Computed values

crystal	system	theory	remark	result
aqueous [Sr(C6H4O2)(H2O)6]	distorted dodecahedral, singlet, ligand bound by 2 phenolic O; ligand, in any protonation state: catecholate	B3LYP-D4/C-PCM with no outer waters	-	oxygen–hydrogen bond length for the most positive hydrogen 0.970 Å; zero point energy EZP 594.0 kJ/mol; co-ordination number of the strontium centre 8
amorphous Ga-Zn-O with Ga:Zn = 5:1	Ga atom (bonded to 4 O; 3.81 Å from the defect) at interstitial H (charge -1; as a hydroxyl; nearest metals Zn at 2.4 Å, Ga at 2.4 Å, Ga at 2.9 Å, Ga at 3.1 Å and Ga at 3.6 Å)	r2SCAN	not checked against measurements; a learned potential made the glass; metals trap two of the electrons, and in HSE06 such forms are almost never as stable as charge +1; includes a lasting rearrangement of the glass; without the cell's charged background, about 0.2 eV higher per unit of positive charge; with the core hole its sign may differ	initial-state gallium 1s core-electron binding energy minus its mean value in the film without defects -0.46 eV; Ga 1s BE shift (initial state only, same atom, defective minus pristine) -0.44 eV
CH2CHCCH adsorbed on Co/Si-terminated CoSi2(110)	-	optB88-vdW//rev-vdW-DF2	the same calculation in rev-vdW-DF2 missed its lab check	energy of adsorption (negative = exothermic) -2.73 eV; formation energy with CH4(g) and H2(g) as reference states 4.07 eV
ZnCl2···H2O2 precursor complex on the gas-phase protolysis pathway to Zn(OOH)Cl + HCl	singlet state	ωB97X-D3(BJ)	-	r(Zn–Cl) of the scissile bond 2.14 Å; bond order (Mayer) of the Zn–Cl bond broken on going from reactants to products 0.96; r(H–O) of the scissile bond 0.98 Å; bond order (Mayer) of the H–O bond broken on going from reactants to products 0.93; zinc–oxygen distance for the bond that the reaction forms 2.17 Å; Zn-O Mayer bond order (bond formed by the reaction) 0.28
IrO2 (110) surface, no adsorbates	etch step Cl2(g) → 2 Cl (each on 1 Ir) (Cl2 breaking its Cl-Cl bond), simulation cell with a 1.20 nm² cross-section parallel to the surface	rev-vdW-DF2//r²SCAN+rVV10	not checked against measurements; its electronic state is in doubt	reaction energy from the separated reactants to the product -3.80 eV
amorphous SiO2 surface with an OH density of 4.1 nm⁻²	W(CO)6 adsorbed on a full inhibitor layer of (dimethylamino)trimethylsilane (bound by SiMe3(NMe2) + H* → SiC3H9* + C2H7N; 2.8 per nm²), less one molecule per cell,, at a gas pressure of 10 Pa, in a 1.45 nm² simulation cell	transition-state theory on optB88-vdW//r²SCAN+rVV10	not checked against measurements; one patch of a glass that a learned potential made; the slab has a lower form; with estimated vibrations	lg θeq for molecular adsorption at 250 °C, with no reactions considered -5.8
splitting of chemisorbed CHNH2 into adsorbed CHNH and a hydrogen adatom on Al-terminated θ-CuAl2(001)	-	harmonic transition-state theory on optB88-vdW//rev-vdW-DF2	the same calculation in rev-vdW-DF2 missed its lab check on barriers	lg(k_fwd/s⁻¹) at 200 °C 0.7; lg(k_fwd/s⁻¹) at 300 °C 2.9; lg(k_fwd/s⁻¹) at 400 °C 4.5; common logarithm of the rate constant of the back reaction in s⁻¹ per site, at 300 °C and unit coverages 3.3
decomposition of adsorbed CH2NH to adsorbed CH2N and adsorbed H on silicon-terminated HfSi(210) (indexed with b < c < a)	-	rev-vdW-DF2	-	dTS(N-H), breaking bond 1.46 Å; ν_imag of the transition state (magnitude, slab frozen) 1269 1/cm; q_ads(TS), net Bader charge -1.49 e; ZPE correction to the forward barrier -0.20 eV
aqueous-phase [Co(C2HO4)(H2O)5]+	octahedral, quartet, ligand bound by 1 carboxyl O, protonated at carboxyl O; ligand, in any protonation state: oxalate	B3LYP-D4/C-PCM with 12 explicit outer waters	-	Co–O(ligand carboxyl) bond distance (mean) 2.093 Å; d_avg(Co–OH₂) 2.146 Å; nHB donated to outer-shell waters 10; number of hydrogen bonds accepted from outer-sphere water molecules 5
MgO (magnesia)	Zn_Mg, ground-state configuration in each charge state	r2SCAN	the supercell may bias an open shell's anisotropy; not checked against measurements	lowest principal elastic dipole moment at charge +1 and EF = Ev (positive sign: defect expands the lattice) -0.1 eV; intermediate principal value of the elastic dipole tensor (positive = expansive) for charge state +1, Fermi level at the VBM 1.6 eV; maximum principal elastic dipole, charge +1, EF − E_VBM = 0 (positive for expansion) 1.8 eV
gas-phase dissociative ionization e⁻ + NiPr2 → NiPr + iPr⁺ + 2 e⁻	parent molecule: diisopropylaminyl radical	B2GP-PLYP-D3(BJ)//ωB97X-D3(BJ)	not checked against measurements	thermochemical threshold at 0 K 10.33 eV
amorphous mixed oxide of indium, gallium and zinc in the atomic proportions 1:3:6	O atom (neighbours Zn at 1.88 Å (which has 4 O), Zn at 1.94 Å (3 O), In at 2.11 Å (5 O), Zn at 2.41 Å (5 O); 3.21 Å from the defect) at an O vacancy (charge 0; the missing O was bonded to 1 Ga and 3 Zn; nearest metals Zn at 1.5 Å, Zn at 1.6 Å, Zn at 1.9 Å, Ga at 2.6 Å and Zn at 3.1 Å), broadened by 1 eV, energy scale aligned to the experimental peak of ZnO	r²SCAN with half a core hole	such values missed their lab check; a learned potential made the glass; includes a lasting rearrangement of the glass	oxygen K-edge XAS onset (0.25 Mb cross-section threshold) 531.36 eV; absorption-weighted mean photon energy ⟨E⟩ at the O K edge from 528 to 548 eV 538.58 eV; oxygen K-edge absorption peak energy (1st of 3 peaks) 533.7 eV; energy of the 2nd of 3 peaks in the O K-edge XANES 536.8 eV; position of the 3rd of 3 oxygen K-edge X-ray absorption peaks 539.1 eV
Ag substituting for Ta in amorphous Ru50Ta50	average over sites	RPBE on r²SCAN geometries	the same calculation in r2SCAN missed its lab check; a learned potential made the glass; only 2 sites gave a value; sites were chosen for an easy hop of the host's atom	activation energy offset from tantalum self-diffusion by vacancy hopping (migration energy difference minus vacancy binding energy) -0.28 eV
the gas-phase dissociation Rh(MeCp)2 → Rh(MeCp) + MeCp	-	ωB97M-V//ωB97X-D3(BJ)	not checked against measurements	D_0 3.72 eV
GaAs (gallium(III) arsenide)	Ta_i	r²SCAN with HSE06 band edges	a lower state may be missing	zero-phonon line energy E_ZPL for capture of a hole by the defect with charge +1 0.82 eV; E_rel (h⁺ capture at q = +1) 0.22 eV; average phonon energy ⟨ħω⟩ for hole trapping at a defect of charge +1 22 meV; S (Huang–Rhys, lower bound) for h⁺ capture at q = +1 10.0; classical barrier for nonradiative hole capture in charge state +1 0.40 eV; 300 K emission peak width (FWHM) for capture of a VBM hole by the +1 charge state 0.26 eV
interstitial N at the coincidence interface of B20 CoSi(001) with TiN(001)	most stable interstitial site, one solute atom per 0.77 nm², matched at 4:9 surface cells, rotated by 0°, TiN strained by -2.4% and -2.4%	r2SCAN	not checked against measurements; an idealized interface, with no sites tried inside the TiN; the host has moments that may be an artifact; the interface was relaxed in a higher electronic state	E_seg relative to a bulk CoSi interstitial site (negative = bound) -3.18 eV
a-Al2O3 with 7.2 F/nm²	reaction aniline → NHPh* + H* (by N-H scission), at a gas pressure of 10 Pa, in a 1.11 nm² simulation cell	transition-state theory on HSE06-D3(BJ)//r²SCAN+rVV10	r2SCAN+rVV10 missed its lab check on sticking probabilities; includes a rearrangement of the surface; one patch of a glass that a learned potential made; the product can fall back, so it assumes a further step that takes 1 s; the slab has a lower form; with estimated vibrations	log10 of the site-normalised net rate (s⁻¹) at 150 °C, parallel reactions not considered -18.7; log10 of the site-normalised net rate (s⁻¹) at 250 °C, parallel reactions not considered -15.1; log10 of the site-normalised net rate (s⁻¹) at 350 °C, parallel reactions not considered -12.7; log10 of the site-normalised net rate (s⁻¹) at 450 °C, parallel reactions not considered -11.3
Ge (germanium)	Sn_Ge-N_Ge, defect charge -1, lattice constants taken from experiment	r2SCAN	-	q_Bader(Ge) averaged over 4 atoms 4.4 Å from the defect center -0.02 e; q_Bader(Ge) averaged over 2 atoms 4.6 Å from the defect center 0.00 e; q_Bader(Ge) averaged over 2 atoms 4.7 Å from the defect center -0.01 e
amorphous Ga-Zn-O with Ga:Zn = 2:1	O atom (bonded to 2 Ga and 1 Zn at 1.84 to 2.02 Å), melt-quench model no. 1, without defects	LAK on r²SCAN geometries	such values missed their lab check; a learned potential made the glass	C_Q(¹⁷O) 4.82 MHz
cyclo[CH2CH2CH2CH2CH2] adsorbed on Ir(211)	-	rev-vdW-DF2	-	ΔE_ZPE,ads -0.09 eV; q_ads (Bader) 0.11 e; work function shift on adsorption at 1 adsorbate per 1.09 nm² -0.81 eV; top harmonic vibrational frequency of the adsorbed species 3006 1/cm
Ga2O3 with an amorphous structure	O atom (bonded to 3 Ga; 3.57 Å from the defect) at interstitial H (charge -1; as a hydroxyl; nearest metals Ga at 2.4 Å, Ga at 2.5 Å, Ga at 2.5 Å, Ga at 2.6 Å and Ga at 2.7 Å)	r2SCAN	such values missed their lab check; a learned potential made the glass; metals trap two of the electrons, and in HSE06 such forms are almost never as stable as charge +1; includes a lasting rearrangement of the glass	C_Q(¹⁷O) 5.02 MHz; EFG asymmetry parameter η 0.59
the reaction CHCHCHCHCCHC* + O* → CCHCHCHCCHC* + OH* on Rh(111)	-	RPBE//rev-vdW-DF2	-	reaction barrier referenced to the separately adsorbed reactants 1.49 eV
Al2O3 on the In-terminated InAs(001) surface	Al atom (bonded to 4 O at 1.75 to 1.77 Å; 1.9 Å into the amorphous Al2O3 from the interface) in a stack	PBEsol ΔSCF on HSE06 geometries	atoms' shifts narrowly missed their lab check; one small model of the interface; the frozen core made Al's shifts 12% off in test molecules	core-level shift (CLS) of Al 2p from its mean binding energy at interior sites of the amorphous Al2O3 -0.70 eV; ΔEB(Al 2p, initial state) relative to the amorphous Al2O3 interior mean -0.49 eV; ΔBE(Al 2p) from final-state screening (vs. a-Al2O3 interior average) -0.21 eV
hydroxyl-covered monoclinic HfO2(-111) with OH densities of 2.3 nm⁻² (terminal) and 2.3 nm⁻² (bridging)	F atom (bonded to Mo; F-Mo 1.86 Å) of intact adsorbed MoF6, surface concentration Γ = 0.76 nm⁻²	r²SCAN ΔSCF on r²SCAN+rVV10 geometries	its lab check passed, but had no case like this; partly dissociated, with a bond stretched by over 18%	F 1s core ionization energy (relative to the vacuum level of the surface with no adsorbate, calibrated using one experimental peak) 689.69 eV